HSE06 run on scheelite cerium niobate(001) surface, 11.2 Å film finished: largest spin moment on one atom = 0.979 μB
r2SCAN run on Fe3Co2 [#139], neutral iron antisite on the cobalt site, 25-atom cell finished: density of states within about 0.4 eV of the Fermi level = 0.350 states/eV per atom, spin polarisation near the Fermi level = -25.83 %, net spin moment of the cell = 61.38 μB, largest spin moment on one atom = 3.050 μB
HSE06 run on HfIrGe [#62] finished: density of states within about 0.4 eV of the Fermi level = 0.429 states/eV per atom
MACE-MPA-0 (machine-learned potential) run on NiPd7B4 [#8] finished: formation energy = -0.23 eV/atom
HSE06 run on Sc2Ni12P7 [P-6], Hf substituting for Sc (15-fold site), 1 in 4 finished: substitution energy = 0.34 eV
HSE06 run on BaPtAs2O8 [#12], substitutional bismuth impurity at the arsenic site, 1 in 6 finished: calculated widest gap near the Fermi level = 2.644 eV, calculated gap between filled and empty levels = 2.644 eV
LDA run on Pb3SnTe4 [#12] finished: calculated band gap = 0.58 eV
HISS run on CoNiCu2(11-20) surface [#160], 3.7 Å film finished: density of states within about 0.2 eV of the Fermi level = 0.213 states/eV per atom, spin polarisation near the Fermi level = 7.75 %, largest spin moment on one atom = 2.375 μB
HSE06 run on LuPb2(100) surface [#139], 7.7 Å film finished: calculated band gap = 0.00 eV
PET-OMAD-S (machine-learned potential) run on ordered Mg0.5Hg0.5Te [#122] finished: elastic constant C44 = 12.96 GPa, Poisson's ratio (Hill average) = 0.397, longitudinal speed of sound in a polycrystal = 2.859 km/s, transverse speed of sound in a polycrystal = 1.182 km/s, elastic Debye temperature = 123.0 K
HSE06@PBE run on Ga6PAs5(010) surface [#8], 17.9 Å film finished: calculated band gap = 1.51 eV
PBEsol run on CoNiZn2(110) surface [#225], 6.0 Å film finished: surface energy = 2.01 J/m2